According to PBE, Al4P2AsSb (Cm, #8) has a calculated minimum direct energy gap of 0.915 eV.
According to GW (G0W0@PBE), rock-salt CaS (Fm-3m, #225) (+4.5% shear strain between [110] and [001]) has a calculated minimum direct energy gap of 4.937 eV. Experimentally, unstrained CaS (NaCl structure, Fm-3m) has a smallest direct gap of 5.34 eV (2 K, at X).
At the PBEsol+D3(BJ) level, InGaSe2 (R3m, #160) shows a calculated minimum direct energy gap of 0.262 eV.
According to PBE, orthorhombic ZnGeN2 (Pna21) (-0.5% biaxial strain in the (100) plane) has a calculated minimum direct energy gap of 1.710 eV. In experiments on unstrained ZnGeN2 (Pna21), the band gap is 3.2 eV.